Calculated properties

dimerized Si(100)-(2×1) with one terminal Si-I bond per dimer atom, etch step (*Si)2(*SiI)SiI + H2O(g) + H2O(g) → (*Si)2(*SiI)Si(OH) + HI(g) + H2O(g) (H2O replacing I, with a second H2O as the proton's relay), 1.18 nm² slab model by transition-state theory on HSE06-D3(BJ)//r2SCAN+rVV10 with a CCSD(T) cluster correction (remark: r2SCAN+rVV10 missed its lab check on barriers; a higher saddle may lie on the way; includes the strain of a crowded layer) → log₁₀ of the surface reaction rate constant k (s⁻¹) from the adsorbed state at 25 °C -13.1, log₁₀ of the surface reaction rate constant k (s⁻¹) from the adsorbed state at 250 °C -4.2, log₁₀ of the surface reaction rate constant k (s⁻¹) from the adsorbed state at 600 °C 0.5
a-TiSi₂O₆, one CH4 molecule by transition-state theory on rev-vdW-DF2 on r2SCAN+rVV10 geometries (remark: not checked against measurements; a learned potential made the glass; uncertain by an order of magnitude or more; a real film may be far more permeable; in some cells a lower path may be missing) → lg P at 25 °C (permeability P in mol/(m·s·Pa), dilute permeant, median over 5 cells) -49.7, lg P at 200 °C (permeability P in mol/(m·s·Pa), dilute permeant, median over 5 cells) -37.0, lg P at 400 °C (permeability P in mol/(m·s·Pa), dilute permeant, median over 5 cells) -30.5, lg P at 900 °C (permeability P in mol/(m·s·Pa), dilute permeant, median over 5 cells) -23.8
h-BN, nearest-neighbor C_N–V_B pair, at the measured lattice, charge -1, spin 1/2, about C1 symmetry, nucleus: N with 3 B at 1.44 to 1.47 Å, 2.79 Å from the atom with the most spin by HSE06 hybrid DFT (remark: a lower, rearranged state exists) → nitrogen-14 hyperfine interaction tensor eigenvalue closest to zero -0.64 MHz, intermediate-magnitude principal value of the ¹⁴N hyperfine tensor -1.06 MHz, A(¹⁴N) principal value (largest in magnitude) 3.76 MHz, core-polarization contribution to the ¹⁴N isotropic hyperfine coupling constant -1.55 MHz
ScN (Fm-3m), tensile axis ∥ [100], all other σij = 0 by r2SCAN meta-GGA (remark: past the first instability in r2SCAN) → length of the most stretched Sc–N bond at 20% tensile strain 2.698 Å, length of the most stretched Sc–N bond at 22.5% tensile strain 2.755 Å, length of the most stretched Sc–N bond at 25% tensile strain 2.811 Å
additional Ar atom in a-WSi₂, no ZPVE, mean of per-cell values by PBEsol on rescaled r2SCAN geometries (remark: not checked against measurements; a cell of the glass isn't fully settled; the settled glass's own saddles weren't calculated, which makes the barrier unsure; the chain of hops may not join up in DFT; for H in metallic glasses such barriers are mostly above the measured ones; a learned potential made the glass) → EP per atom, from Ar gas 8.78 eV
amorphous InGaZnO4 of low density (5.24 g/cm³), O atom (bonded to 1 In and 2 Zn; 2.15 Å from the defect) at interstitial H (charge +1; as a hydroxyl; nearest metals Zn at 2.5 Å, In at 2.7 Å, Zn at 3.0 Å, Zn at 3.1 Å and Ga at 3.4 Å) by r2SCAN meta-GGA (remark: such values missed their lab check; a learned potential made the glass; includes a lasting rearrangement of the glass; the sign means little, as η is near 1) → electric quadrupole coupling constant C_Q of the O-17 nucleus -2.41 MHz, electric field gradient asymmetry parameter 0.99
4H-SiC (P63mc), O on C's site next to a vacancy of C, on the hexagonal site of C and the quasi-cubic site of C, net spin 1 μB at charge +3 and 0 μB at charge +2 by HISS (remark: one charge is never the lowest (negative U); the pair isn't bound at some charges; this method missed its lab check) → E(3+/2+) - E_VBM 0.56 eV, E_CBM - E(3+/2+) 3.12 eV
a-InZnO (In:Zn = 5:1), In atom (bonded to 5 O at 2.04 to 2.23 Å) (the lower in coupling of 2 such), undefected host, quenched structure no. 5 by LAK on r2SCAN geometries (remark: such values missed their lab check, which had only other elements; a learned potential made the glass) → quadrupole coupling constant C_Q of ¹¹⁵In 63 MHz
RuO₄ on unpassivated GaAs(110), not dissociated, surface concentration 0.74E14 cm-2 by rev-vdW-DF2//r2SCAN+rVV10 (remark: the same calculation in r2SCAN+rVV10 missed its lab check; partly dissociated, with a bond stretched by over 18%; a bond of the surface opens) → E_slab+ads − E_slab − E_ads,free -2.20 eV
gaseous Bi(SH)2, name: bis(sulfanyl)bismuth by G0W0@ωB97X-D3(BJ)//ωB97X-D3(BJ) (remark: not checked against measurements) → electron binding energy of occupied level 1, numbered downward from the highest with degenerate levels taken together 7.8 eV, electron binding energy of occupied level 2, numbered downward from the highest with degenerate levels taken together 9.5 eV, electron binding energy of occupied level 3, numbered downward from the highest with degenerate levels taken together 9.7 eV, electron binding energy of occupied level 4, numbered downward from the highest with degenerate levels taken together 10.0 eV, electron binding energy of occupied level 5, numbered downward from the highest with degenerate levels taken together 10.6 eV, electron binding energy of occupied level 6, numbered downward from the highest with degenerate levels taken together 10.9 eV
non-crystalline SiO₂ with free OH at an areal density of 1.4 nm⁻², etch step (*O)3Si(OH) + HF(g) + NH3(g) → (*O)2SiF(OH) + *OH + NH3(g) (HF breaking the Si-O back bond, with NH3 as the proton's relay), reacting Si initially has O nearest neighbors at 1.62, 1.63, 1.65 and 1.66 Å and loses its bond to the one at 1.66 Å, 1.45 nm² cell by r2SCAN+rVV10 (remark: one patch of a glass that a learned potential made; one site of one small amorphous model; the saddle covers only a later part of the step; the saddle may be that of another motion; the surface is metastable, as it has a lower form; so low a frequency is only rough) → lower bound on the wavenumber of the unstable (imaginary) mode at the TS 85 cm-1
adsorbate-free Rh (111) facet, I atom (bonded to Ti, and to 3 Rh of the surface; one of 3 alike) of intact adsorbed TiI4, surface coverage 1.01 nm⁻² by RPBE ΔSCF on r2SCAN+rVV10 geometries (remark: its lab check passed, but had no case like this; partly dissociated, with a bond stretched by over 18%; at best metastable, as a reacted form is lower) → BE(I 3d5/2) relative to the Fermi edge with single-line experimental calibration 619.94 eV